{"compound": "Cd2Mg2SeTe3", "space_group": "P3m1", "system": "+3% shear deformation between [1-100] and [11-20]", "method": "DFT (PBEsol)", "wavenumber of the lowest-lying optical phonon at the Brillouin zone centre (negative if imaginary) [1/cm]": 22.51}
{"compound": "CsK2Bi", "space_group": "Fm-3m", "method": "PET-OMAD-S (machine-learned potential)", "v_L (polycrystal) [km s⁻¹]": 2.294, "polycrystalline shear wave velocity [km s⁻¹]": 1.355, "Debye temperature from elastic constants [K]": 129.6}
{"compound": "Na2YBiTe3Se", "space_group": "Pm", "system": "+2% (010) biaxial strain", "method": "DFT (PBEsol)", "volume per atom [A^3/atom]": 30.9}
{"compound": "Ba2N2F", "space_group": "C2/c", "system": "-2% (001) biaxial strain", "method": "r2SCAN meta-GGA", "distance from nitrogen to the furthest atom in its first coordination sphere [Å]": 1.281, "ε_⊥ (normal to the (001) plane) [%]": 1.337}
{"compound": "Ba4Sb3AsO14", "space_group": "C2/m", "method": "SevenNet-l3i5 (machine-learned potential)", "bulk modulus K [GPa]": 119}
{"compound": "scandium gallium sulfide (ScGaS3)", "space_group": "P2_1/m", "method": "rVV10", "E_f [eV atom⁻¹]": -1.39}
{"compound": "Cu3AsTe4", "space_group": "I-42m", "system": "uniaxial strain ε = +1% along [100]", "method": "DFT (PBEsol)", "N(E) within ~0.2 eV of E_F [states/eV per atom]": 0.383, "total energy per atom referenced to zero strain [meV/atom]": 0.334, "uniaxial stress σ (positive in tension) [GPa]": 0.404}
{"compound": "Cd4SSe3", "space_group": "P3m1", "method": "r2SCAN+D3(BJ)", "volume per atom [A^3/atom]": 27.5}